{"compound": "(31-43) twin in hcp Zr", "method": "r2SCAN", "remark": "not checked against measurements", "perfect-crystal cleavage energy for the planes of the boundary [J m⁻²]": 3.62}
{"compound": "Σ5 (210)[001] symmetric tilt grain boundary in rutile SnO2", "method": "r2SCAN", "remark": "not checked against measurements", "perfect-crystal cleavage energy for the planes of the boundary [J m⁻²]": 3.16}
{"compound": "hcp Re (10-15)[1-210] symmetric tilt grain boundary", "method": "r2SCAN", "remark": "not checked against measurements", "perfect-crystal cleavage energy for the planes of the boundary [J m⁻²]": 6.79}
{"compound": "(30-32) twin in TaN (WC prototype)", "method": "r2SCAN", "remark": "not checked against measurements", "perfect-crystal cleavage energy for the planes of the boundary [J m⁻²]": 6.39}
{"compound": "(21-34) twin in hcp Ti", "method": "r2SCAN", "remark": "not checked against measurements", "perfect-crystal cleavage energy for the planes of the boundary [J m⁻²]": 4.21}
{"compound": "the (43-74) twin boundary in hcp Ru", "method": "r2SCAN", "remark": "not checked against measurements", "perfect-crystal cleavage energy for the planes of the boundary [J m⁻²]": 7.07}
{"compound": "Σ33 [1-10] symmetrical tilt boundary with a (225) boundary plane in f.c.c. aluminum", "method": "r2SCAN", "remark": "not checked against measurements", "perfect-crystal cleavage energy for the planes of the boundary [J m⁻²]": 2.20}
{"compound": "β-Sn STGB with boundary plane (103) and tilt axis [010]", "method": "r2SCAN", "remark": "not checked against measurements", "perfect-crystal cleavage energy for the planes of the boundary [J m⁻²]": 0.88}
{"compound": "Σ5 (310)[001] symmetric tilt grain boundary in rock-salt HfN", "method": "r2SCAN", "remark": "not checked against measurements", "perfect-crystal cleavage energy for the planes of the boundary [J m⁻²]": 4.20}
{"compound": "Σ17(223)[1-10] STGB in diamond-cubic Ge", "method": "r2SCAN", "remark": "not checked against measurements", "perfect-crystal cleavage energy for the planes of the boundary [J m⁻²]": 2.34}
{"compound": "the Σ17 (410)[001] symmetric tilt grain boundary in rutile TiO2", "method": "r2SCAN", "remark": "not checked against measurements", "perfect-crystal cleavage energy for the planes of the boundary [J m⁻²]": 2.42}
{"compound": "symmetric Σ = 11 [1-10] tilt boundary on the (332) plane of b.c.c. Fe", "method": "r2SCAN", "remark": "not checked against measurements", "perfect-crystal cleavage energy for the planes of the boundary [J m⁻²]": 5.26}
{"compound": "asymmetric Σ3 (11-1)/(-1-15) [1-10] tilt boundary in diamond-cubic carbon", "method": "r2SCAN", "remark": "not checked against measurements", "perfect-crystal cleavage energy for the planes of the boundary [J m⁻²]": 12.16}
{"compound": "the Σ11 (332)[1-10] symmetric tilt grain boundary in rock-salt TaC", "method": "r2SCAN", "remark": "not checked against measurements", "perfect-crystal cleavage energy for the planes of the boundary [J m⁻²]": 7.66}
{"compound": "asymmetric Σ3 (11-1)/(-1-15) tilt boundary about [1-10] in rock-salt-structured ZrN", "method": "r2SCAN", "remark": "not checked against measurements", "perfect-crystal cleavage energy for the planes of the boundary [J m⁻²]": 4.86}
{"compound": "the Σ21 (541)[-111] symmetric tilt grain boundary in bcc Ta", "method": "r2SCAN", "remark": "not checked against measurements", "perfect-crystal cleavage energy for the planes of the boundary [J m⁻²]": 5.50}